First-principles data

At the PBEsol+SOC level, the (100) surface of U2Ir2Sn (P4/mbm) (7.6 Å film) (remark: doubtful) shows a net magnetic moment of 0.47 μB/atom. According to r²SCAN+rVV10, Ba3FeSn2O9 (P-3m1) has a net magnetic moment of 0.27 μB/atom. At the r²SCAN level, Co3AgCu2 (Pm) shows a net magnetic moment of 0.93 μB/atom. At the GGA-PBEsol level, the (010) surface plane of MnCr2TaO8 (Cmmm, #65) (9.6 Å thick film) (remark: not the ground state) shows a net magnetic moment of 0.65 μB/atom. According to vdW-DF, the (110) surface of LuFeNO (P4/mmm) (9.2 Å film) has a net magnetic moment of 0.98 μB/atom. According to GGA-PBEsol, a (110) film of TiVCoAl (about 8 Å thick) has a net magnetic moment of 0.63 μB/atom. According to r²SCAN, Cd4FeOTe3Se (P1) has a net magnetic moment of 0.40 μB/atom. At the GGA-PBEsol level, a (010) film of CoPt3Ni3 (about 7 Å thick (on the ordered crystal's own axes)) shows a net magnetic moment of 0.73 μB/atom. According to r²SCAN, Cd3MnS2Se2 (C2/m, #12) has a net magnetic moment of 0.62 μB/atom. At the N12 level, Ba4HfSn2RuO12 (R-3m, #166) shows a net magnetic moment of 0.10 μB/atom. According to BEEF-vdW, Fe2Rh8Zn2SnPb3 (I4/mmm, #139) has a net magnetic moment of 0.49 μB/atom. According to HSE12s, a two-dimensional (2D) nanosheet of InCrS3 (Cmc21, #36) (number of layers: 1) has a net magnetic moment of 0.60 μB/atom.